Computed values

GGA-PBEsol gives Pt$_{4}$Mn in I4/m, #87 a density of states within about 0.4 eV of the Fermi level of 1.198 states/eV per atom, a spin polarisation near the Fermi level of 9.89 %, a highest zone-centre vibration of the computed cell of 200.9 cm⁻¹ and a largest spin moment on one atom of 3.696 μB. GGA-PBEsol predicts that Pt$_{3}$Mo in Pm$\bar{3}$m, #221 (remark: without LO-TO splitting) has a top optical phonon of 172 cm-1.